Simulation summary

RPBE//rev-vdW-DF2 run on the reaction Zr(CH3)2Cp2* → Zr(CH3)2(Cp)* + (Cp)* on Si-terminated ZrSi2(021) (axes c < a < b) (remark: the path may rise further; only an estimate, as no saddle converged) finished: forward barrier E_a,fwd, referenced to the adsorbed reactant = 2.89 eV, transition-state level on the energy profile, with the gas-phase reactant as zero = 2.98 eV
r2SCAN+rVV10//rev-vdW-DF2 run on Zn(C2H5)Cl* → ZnCl* + C2H5* on Ir(111) (remark: the same calculation in rev-vdW-DF2 missed its lab check; a bond is so stretched that an adsorbate may be little more than its pieces) finished: forward barrier E_a,fwd, referenced to the adsorbed reactant = 0.16 eV
rev-vdW-DF2 run on reaction Hf(N(CH3)2)2(NH3)(Cp)* → Hf(HN(CH3)2)(N(CH3)2)(NH2)(Cp)* on Hf/N-terminated HfN(100) (remark: this method missed its lab check; a much lower path may exist; further bonds break past the saddle) finished: forward barrier E_a,fwd, referenced to the adsorbed reactant = 1.27 eV
optB88-vdW//rev-vdW-DF2 run on reaction cyclo[CCHCHCHCH]* → cyclo[CCCHCHCH]* + H* on Si-terminated PtSi(011) (axes b < a < c) precovered with 12.7 Pt per nm², A = 1.58 nm² (remark: the same calculation in rev-vdW-DF2 missed its lab check on clean surfaces' barriers; the surface itself rearranges; the layer rearranges into a lower form than its reference; an adsorbed state may be short-lived; the layer has a lower arrangement that the search missed; counts from the reactant's rearranged layer; the top may be too high, as its layer is in a higher form than the reactant's; the layer is metastable) finished: forward barrier E_a,fwd, referenced to the adsorbed reactant = 1.04 eV
rev-vdW-DF2 run on Ru(dmpd)2* → Ru(CH3C(CH)CHC(CH2)CH3)(dmpd)* + H* on Ru(0001) with 7.5 CO nm⁻² preadsorbed, 1.59 nm² cell, dmpd: 2,4-dimethylpentadienyl (remark: this method missed its lab check on clean surfaces' barriers) finished: forward barrier E_a,fwd, referenced to the adsorbed reactant = 0.82 eV, transition-state energy relative to that on the clean surface, both referenced to the gas phase = 0.37 eV
rev-vdW-DF2 run on the reaction CCHCH2CHCCHCHCO* → CHCHCCHCH2CHC* + CO* on Pt(111) (remark: this method missed its lab check) finished: forward barrier E_a,fwd, referenced to the adsorbed reactant = 0.80 eV
RPBE//rev-vdW-DF2 run on dissociation of adsorbed MoOCl4 into MoOCl3* and Cl* on Si-terminated MoSi2(112) (tetragonal phase) bearing 3.2 N(CH3)2 per nm², A = 1.24 nm² (remark: the barrier may be too high, as the path starts above the reactants' lowest state; the surface itself rearranges) finished: forward barrier E_a,fwd, referenced to the adsorbed reactant = 0.60 eV, transition-state level on the energy profile, with the gas-phase reactant as zero = 0.32 eV, transition-state energy relative to that on the clean surface, both referenced to the gas phase = 1.80 eV
optB88-vdW//rev-vdW-DF2 run on the reaction Si3H8* → SiH3SiH2SiH2* + H* on Si-terminated TaSi2(10-12) precovered with 3.9 N(CH3)2 per nm², 1.53 nm² cell (remark: the same calculation in rev-vdW-DF2 missed its lab check on clean surfaces' barriers; an adsorbed state may be short-lived; it may split as it lands; the surface itself rearranges; the layer rearranges into a higher form than its reference, and a lower one may exist) finished: forward barrier E_a,fwd, referenced to the adsorbed reactant = 0.85 eV
optB88-vdW//rev-vdW-DF2 run on Cu(111)-mediated cleavage BH2N(C(CH3)(NCH(CH3)2))(CH(CH3)2)_ads → iPr-amd_ads + BH2_ads, iPr-amd: N,N'-diisopropylacetamidinate (remark: the same calculation in rev-vdW-DF2 missed its lab check; a lower, chelated state may have been missed) finished: forward barrier E_a,fwd, referenced to the adsorbed reactant = 1.18 eV
RPBE//rev-vdW-DF2 run on the reaction Rh(acac)(cod)* → Rh(cod)* + acac* on Rh(211) precovered with 5.6 CH3 per nm², 1.78 nm² cell, acac: acetylacetonate, cod: 1,5-cyclooctadiene (remark: the barrier may be too high, as the path starts above the reactants' lowest state; DFT didn't follow the whole path; the reactant is unbound in this method, so this means little; the top lies below the separated reactants or products) finished: forward barrier E_a,fwd, referenced to the adsorbed reactant = -0.47 eV
r2SCAN+rVV10//rev-vdW-DF2 run on Si3H8* dissociation to SiH3SiHSiH3* + H* on the Co/Si termination of CoSi(100), EtCp-precovered at 1.9 nm⁻², A = 1.56 nm² (remark: the same calculation in rev-vdW-DF2 missed its lab check on clean surfaces' barriers; it may split as it lands; the barrier may be too high, as the path starts above the reactants' lowest state; the slab's lower magnetic state isn't used) finished: forward barrier E_a,fwd, referenced to the adsorbed reactant = 0.55 eV
r2SCAN+rVV10//rev-vdW-DF2 run on elementary step CH3C(CH3)N* → CH3C(CH2)N* + H* on the Al/Cu-terminated θ-CuAl2(101) surface (remark: the same calculation in rev-vdW-DF2 missed its lab check) finished: forward barrier E_a,fwd, referenced to the adsorbed reactant = 1.10 eV